Calculated properties

When P42/nmc HfO2 with 3.12% of the anion sites occupied by N and 3.12% by H (Hf32O60N2H2 supercell, cell shape and volume relaxed to zero stress) is calculated with r2SCAN+rVV10 (remark: this method missed its lab check), the energy relative to the polar orthorhombic Pca2_1 phase is 70.8 meV per formula unit.
We ran binary-encounter-Bethe (BEB) theory on G0W0 levels//ωB97X-D3(BJ) on gaseous ReO(NMe2) (name: (dimethylamido)oxorhenium) (remark: not checked against measurements) and found that its electron-impact TICS at 8 eV is 0.151 Å², its electron-impact TICS at 10 eV is 0.883 Å², its electron-impact TICS at 12 eV is 1.84 Å², its electron-impact TICS at 15 eV is 3.60 Å², its electron-impact TICS at 20 eV is 6.94 Å² and its electron-impact TICS at 30 eV is 11.6 Å².
We ran RPBE//r2SCAN+rVV10 on the reaction H(g) → H(surface) on H-adsorbed Au(100) (θ = 0.7 H/nm², initially adsorbate-free surface) (lateral cell area of 1.34 nm²) (remark: r2SCAN+rVV10 missed its lab check) and found that its mean energy change of the reaction on going from zero to this coverage is -2.02 eV.
We ran PBEsol on the band of the scissor of SiH2 bonded to C and Si (one mode per cell) at the reacting site after the step SiH3CH3(g) → SiH2CH3* + H* (at the two atoms of one dimer (bare Si and bare Si)) on clean Si0.5Ge0.5(001)(2×1) (lateral cell size 2.5 nm²) (remark: the product may have lower forms) and found that its harmonic normal-mode frequency is 885 cm⁻¹.
When S at a vacancy trap on the Si sublattice of Ti5Si3 in P63/mcm (S adjacent to 9 Ti and 2 Si, including the cost of creating the vacancy, H2S as S source with H2 as by-product, elemental reservoir for the removed Si) is calculated with r2SCAN+rVV10 on rescaled r2SCAN geometries (remark: not checked against measurements), the solution energy without ZPE correction is -0.82 eV and the zero-point-corrected dissolution energy (zero-point term from r²SCAN) is -0.91 eV.
When dissociative electron ionisation of isolated Fe(CO)3(PH3) (products: Fe(CO)2(PH3), CO⁺, 2 e⁻) is calculated with CCSD(T)//ωB97X-D3(BJ) (remark: not checked against measurements; some of this molecule's thresholds have a large triples correction; a ground state's spin is unsure; spin-contaminated), the thermochemical reaction threshold ΔE(0 K) is 15.65 eV.
When the reaction Rh(EtCp)(CO)2* → Rh(EtCp)(CO)* + CO* on Rh(111) precovered with 10.2 H per nm² (simulation cell of 1.57 nm² in the surface plane) is calculated with harmonic transition-state theory on RPBE//rev-vdW-DF2 (remark: may be too fast, as any rise to the separated fragments isn't counted), the log10(k_f/s⁻¹) at 200 °C is 12.2, the log10(k_f/s⁻¹) at 300 °C is 12.4, the log10(k_f/s⁻¹) at 400 °C is 12.5 and the log10 of the reactive sticking probability at 300 °C, assuming no blocking by the layer is 0.0.
We ran r2SCAN on an O atom (bonded to 1 In, 1 Ga and 1 Zn; 2.64 Å from the defect) at an O vacancy holding two H (charge 0; as two H on metals; the missing O was bonded to 1 In, 1 Ga and 2 Zn; nearest metals Zn at 1.9 Å, Zn at 2.0 Å, In at 2.2 Å, Ga at 2.3 Å and Ga at 3.6 Å) in amorphous InGaZnO_x (In/Ga/Zn molar ratio 1/4/1) (remark: not checked against measurements; a learned potential made the glass; includes a lasting rearrangement of the glass; with the core hole its sign may differ) and found that its initial-state ΔBE(O 1s) vs. the O mean in the defect-free film is -0.25 eV and its O 1s binding energy shift in the initial-state approximation, relative to the same atom without the defect is -0.28 eV.
When an O atom (bonded to 1 In, 2 Ga and 1 Zn; to 1 In, 1 Ga and 1 Zn without the defect; 3.60 Å from the defect) at an O vacancy holding two H (charge +2; as one H on metal and a hydroxyl; the missing O was bonded to 2 Ga and 2 Zn; nearest metals Zn at 1.5 Å, Ga at 1.9 Å, Zn at 2.2 Å, Ga at 2.3 Å and Ga at 3.3 Å) in amorphous InGaZnO_x (In/Ga/Zn molar ratio 1/3/2) is calculated with r2SCAN (remark: such values missed their lab check; a learned potential made the glass), the ¹⁷O QCC (C_Q) is -2.32 MHz and the quadrupolar asymmetry is 0.86.
We ran HSE06 on a tantalum interstitial defect in α-Al2O3 in R-3c (charge +2, spin 1/2, about Ci symmetry, nucleus: Al with 6 O at 1.82 to 2.02 Å, 3.71 Å from the atom with the most spin, mean of 4 alike) (remark: this charge is never the stable one; the isotropic part lacks core polarization) and found that its principal ²⁷Al hyperfine coupling of smallest magnitude is 8.55 MHz, its intermediate-magnitude principal value of the ²⁷Al hyperfine tensor is 8.61 MHz and its largest-magnitude principal component of A(²⁷Al) is 10.9 MHz.
We ran LAK on r2SCAN geometries on an In atom (bonded to 5 O at 2.01 to 2.43 Å) in amorphous InGaZnO_x (In/Ga/Zn molar ratio 2/3/1) (quenched structure 6, no defects) (remark: such values missed their lab check, which had only other elements; a learned potential made the glass; the sign means little, as η is near 1) and found that its ¹¹⁵In quadrupole coupling C_Q (eQV_zz/h) is -406 MHz.
When an O atom (bonded to 3 In; 3.64 Å from the defect) at an O vacancy holding one H (charge +1; as H on metal; the missing O was bonded to 2 In and 1 Ga; nearest metals In at 1.9 Å, Ga at 2.0 Å, In at 2.5 Å, In at 3.4 Å and In at 3.4 Å) in amorphous ternary oxide containing indium and gallium in a mole ratio of 2 to 1 is calculated with r2SCAN (remark: such values missed their lab check; a learned potential made the glass), the ¹⁷O QCC (C_Q) is 5.45 MHz and the quadrupolar asymmetry is 0.59.